Computed values

Formula; Case; Method; Remark; Result
SiCl2 adsorbed on α-quartz SiO2(0001) with 9.7 geminal silanols per nm²; coverage 0.70 per nm², intact; r2SCAN+rVV10; -; "shortest bond from adsorbate Si to surface O 1.97 angstrom; shortest O-H···Cl hydrogen bond length, from surface H to acceptor Cl 2.17 angstrom; largest change in Si–Cl bond distance upon adsorption 0.099 angstrom"
SiH3 precursor or gas species adsorbed on hydroxylated anatase TiO2(001), terminal OH site density 4.7/nm²; 0.78 intact molecules per nm²; r2SCAN+rVV10; "a self-trapped state could be lower; the gap nearly closes, so it's sensitive to the cell and method; the real surface's reconstruction is left out; a bond of the surface opens"; "shortest bond from adsorbate Si to surface O 1.66 angstrom; largest change in Si–H bond distance upon adsorption -0.004 angstrom"
SiMe3Cl adsorbed on amorphous InGaZnO4 with 6.9 OH per nm²; 0.86 intact molecules per nm²; r2SCAN+rVV10; "partly dissociated, with a bond stretched by over 18%; one small patch, and a learned potential made the glass; the surface is metastable, as it has a lower form; at best metastable, as a reacted form is lower in r2SCAN+rVV10"; "shortest bond from adsorbate Si to surface O 1.86 angstrom; shortest O-H···Cl hydrogen bond length, from surface H to acceptor Cl 1.98 angstrom; largest change in Si–Cl bond distance upon adsorption 0.561 angstrom; largest change in Si–C bond distance upon adsorption 0.014 angstrom"